Simulation summary

Compound & Space group & System & Method & Remark & Energy of substitution [eV] \\
\hline
Ti5Si & Cmmm & Mn substituting for Ti (site 1 of 3), 1 in 30 & WC & doubtful: it includes the strain energy of another functional's geometry & 0.4 \\